Computed values

Ga-Zn-O in the amorphous phase (Ga:Zn at. ratio 1:2), O atom (bonded to 2 Ga and 2 Zn at 1.90 to 2.05 Å), quenched sample no. 6, free of defects; r2SCAN (remark: such values missed their lab check; a learned potential made the glass); ¹⁷O quadrupolar coupling constant C_Q: 2.70 MHz; EFG asymmetry parameter η: 0.65